OH-terminated α-cristobalite SiO2(101) with 4.9 single Si-OH groups per nm², band of the O-H stretch of OH bonded to Si (3 modes per cell) at the reacting site after the step Hf-O-H* + ZrCl4 → Hf-O-ZrCl3* + HCl (earlier: HfCl4 binds at O-H and loses Cl as HCl, then H2O replaces the grafted group's Cl with OH, releasing HCl (three times)), 1.6 nm² cell by DFT-PBEsol (remark: such values missed their lab check in r2SCAN+rVV10; the product may have lower forms) → harmonic freq. (intensity-weighted avg.) 3623 cm^-1
otherwise H-passivated Si(001)-(2×1) surface, band of the Ge-B stretch of BH2 bonded to Ge and Si (mixed with the bend of SiH bonded to B and two Si; one mode per cell) at the reacting site after the step BH3(g) → BH2* + H* (at the two atoms of one dimer (bare Si and bare Ge)), 2.4 nm² cell by r2SCAN+rVV10 (remark: the product may have lower forms) → harm. freq. 536 cm^-1
beta-Si3N4 (space group P63/m, No. 176), hydrogen-oxygen pair (H_i–O_i), charge +1, C1 symmetry, local vibrational mode: the highest of 2, mainly a stretch of O-H by RPBE at r2SCAN's lattice → harm. freq. 3369 cm^-1
gaseous W(N2)⁺, sextet, cation of: (dinitrogen)tungsten by ωB97X-D3(BJ) → harmonic wave number ν̃ of vibration 1 of 4 in order of increasing energy 280 cm^-1, harmonic wave number ν̃ of vibration 2 of 4 in order of increasing energy 281 cm^-1, harmonic wave number ν̃ of vibration 3 of 4 in order of increasing energy 326 cm^-1, harmonic wave number ν̃ of vibration 4 of 4 in order of increasing energy 2389 cm^-1